DFT results

tetragonal Mo3Nb2W [P4/mmm] was studied in PBEsol, where its cell volume per atom equals 16 Å^3/atom.
Within PET-OMat-S (machine-learned potential), monoclinic Ga5N2PAs2 [Cm] is found to have a cell volume per atom of 18 Å^3/atom.
Within r2SCAN+D3(BJ)-ATM+SOC, tetragonal ScRb2Cl5 [P4/mmm] is found to have a cell volume per atom of 32 Å^3/atom.
tetragonal Au2ZrSr [P4/mmm] was studied in LDA, where its cell volume per atom equals 22 Å^3/atom.
rhombohedral Zn2CdMg2Se5 [R3m] (under biaxial strain of +1% in the (0001) plane) was studied in PET-OMat-S (machine-learned potential), where its cell volume per atom equals 27 Å^3/atom.
rhombohedral Ga2NP [R3m] (under biaxial strain of -3% in the (0001) plane) was studied in HSE06, where its cell volume per atom equals 15 Å^3/atom.
Within HSE06, Be4Zn2S3Se3 [P3m1] is found to have a cell volume per atom of 18 Å^3/atom.
Within SG4, trigonal Al3In3Sb2As4 [P3m1] (under biaxial strain of -3% in the (11-20) plane) is found to have a cell volume per atom of 26 Å^3/atom.